{"compound": "a-InGaZnO₄ (cooling rate 270 K/ps)", "system": "O atom (bonded to 1 In, 1 Ga and 1 Zn; 2.79 Å from the defect) at an O vacancy holding one H (charge -1; as H on metal; the missing O was bonded to 2 In and 1 Ga; nearest metals Zn at 1.5 Å, In at 1.9 Å, Zn at 2.1 Å, Zn at 2.6 Å and Ga at 3.0 Å)", "method": "r²SCAN", "remark": "such values missed their lab check; a learned potential made the glass; metals trap two of the electrons, and in HSE06 such forms are almost never as stable as charge +1; includes a lasting rearrangement of the glass", "nuclear quadrupole coupling constant C_Q of ¹⁷O [MHz]": 6.15, "asymmetry parameter of the nuclear quadrupole interaction": 0.36}